{"compound": "YAuSe2", "space_group": "R-3m", "method": "PET-OMat-S (machine-learned potential)", "c44 [GPa]": 2.40, "polycrystalline Poisson's ratio ν (Hill average)": 0.415}
{"compound": "Pt2Pd3", "space_group": "I4/mmm", "method": "SevenNet-l3i5 (machine-learned potential)", "c44 [GPa]": 78.55, "polycrystalline Poisson's ratio ν (Hill average)": 0.365, "polycrystalline P-wave velocity [km/s]": 4.205, "shear sound speed (polycrystalline) [km/s]": 1.938, "θD from elastic constants [K]": 260.7}
{"compound": "TiNb2Si2", "space_group": "P4/mbm", "method": "PET-MAD-S 1.6 (machine-learned potential)", "c44 [GPa]": 113.0, "polycrystalline Poisson's ratio ν (Hill average)": 0.216, "polycrystalline P-wave velocity [km/s]": 7.066, "shear sound speed (polycrystalline) [km/s]": 4.253, "θD from elastic constants [K]": 560.4}
{"compound": "SrYPt2Zn2", "space_group": "P-3m1", "method": "PBEsol", "c44 [GPa]": 25.91, "polycrystalline Poisson's ratio ν (Hill average)": 0.364, "polycrystalline P-wave velocity [km/s]": 3.395, "shear sound speed (polycrystalline) [km/s]": 1.571, "θD from elastic constants [K]": 190.5}
{"compound": "V4Rh4Ga2BiSb", "space_group": "I-4", "method": "PET-MAD-S 1.6 (machine-learned potential)", "c44 [GPa]": 42.46, "polycrystalline Poisson's ratio ν (Hill average)": 0.374, "polycrystalline P-wave velocity [km/s]": 4.907, "shear sound speed (polycrystalline) [km/s]": 2.202, "θD from elastic constants [K]": 285.1}
{"compound": "Y3HfAl8", "space_group": "P3m1", "method": "MACE-MPA-0 (machine-learned potential)", "c44 [GPa]": 65.02, "polycrystalline Poisson's ratio ν (Hill average)": 0.217, "polycrystalline P-wave velocity [km/s]": 6.081, "shear sound speed (polycrystalline) [km/s]": 3.656, "θD from elastic constants [K]": 446.8}
{"compound": "Ti2MoSi", "space_group": "P42/mmc", "method": "PET-OMAD-S (machine-learned potential)", "c44 [GPa]": 70.58, "polycrystalline Poisson's ratio ν (Hill average)": 0.283, "polycrystalline P-wave velocity [km/s]": 6.636, "shear sound speed (polycrystalline) [km/s]": 3.649, "θD from elastic constants [K]": 495.9}
{"compound": "InGa4P5", "space_group": "I-4m2", "method": "PET-OMat-S+D3(BJ) (machine-learned potential)", "c44 [GPa]": 56.11, "polycrystalline Poisson's ratio ν (Hill average)": 0.262, "hardness (Vickers, empirical estimate) [GPa]": 6.564, "polycrystalline P-wave velocity [km/s]": 5.602, "shear sound speed (polycrystalline) [km/s]": 3.180, "θD from elastic constants [K]": 380.4}
{"compound": "LiCa2AgI6", "space_group": "R3", "method": "PET-MAD-S 1.6 (machine-learned potential)", "c44 [GPa]": 9.84, "polycrystalline Poisson's ratio ν (Hill average)": 0.319, "polycrystalline P-wave velocity [km/s]": 2.761, "shear sound speed (polycrystalline) [km/s]": 1.425, "θD from elastic constants [K]": 143.9}
{"compound": "TiMoNi", "space_group": "I4mm", "method": "SevenNet-0 (machine-learned potential)", "c44 [GPa]": 24.51, "polycrystalline Poisson's ratio ν (Hill average)": 0.464, "polycrystalline P-wave velocity [km/s]": 4.852, "shear sound speed (polycrystalline) [km/s]": 1.256, "θD from elastic constants [K]": 176.3}
{"compound": "LaHg3Al", "space_group": "I4mm", "method": "MACE-MPA-0 (machine-learned potential)", "c44 [GPa]": 23.99, "polycrystalline Poisson's ratio ν (Hill average)": 0.376, "polycrystalline P-wave velocity [km/s]": 2.836, "shear sound speed (polycrystalline) [km/s]": 1.263, "θD from elastic constants [K]": 145.8}
{"compound": "NaInGeF6", "space_group": "P312", "method": "PET-MAD-S 1.6 (machine-learned potential)", "c44 [GPa]": 8.01, "polycrystalline Poisson's ratio ν (Hill average)": 0.386, "polycrystalline P-wave velocity [km/s]": 3.150, "shear sound speed (polycrystalline) [km/s]": 1.359, "θD from elastic constants [K]": 177.4}
{"compound": "La2Rh3Pt", "space_group": "R-3m", "method": "MACE-MPA-0 (machine-learned potential)", "c44 [GPa]": 30.24, "polycrystalline Poisson's ratio ν (Hill average)": 0.375, "polycrystalline P-wave velocity [km/s]": 4.051, "shear sound speed (polycrystalline) [km/s]": 1.810, "θD from elastic constants [K]": 226.1}
{"compound": "MgScZr", "space_group": "P3m1", "method": "PET-MAD-S 1.6 (machine-learned potential)", "c44 [GPa]": 20.69, "polycrystalline Poisson's ratio ν (Hill average)": 0.321, "polycrystalline P-wave velocity [km/s]": 4.625, "shear sound speed (polycrystalline) [km/s]": 2.376, "θD from elastic constants [K]": 275.2}
{"compound": "NaBe4As3", "space_group": "R-3m", "method": "PET-OMat-S (machine-learned potential)", "c44 [GPa]": 26.78, "polycrystalline Poisson's ratio ν (Hill average)": 0.221, "polycrystalline P-wave velocity [km/s]": 5.465, "shear sound speed (polycrystalline) [km/s]": 3.272, "θD from elastic constants [K]": 426.4}
{"compound": "BaSrZnAl", "space_group": "R3m", "method": "PET-OMat-S (machine-learned potential)", "c44 [GPa]": 5.98, "polycrystalline Poisson's ratio ν (Hill average)": 0.359, "polycrystalline P-wave velocity [km/s]": 2.909, "shear sound speed (polycrystalline) [km/s]": 1.364, "θD from elastic constants [K]": 135.8}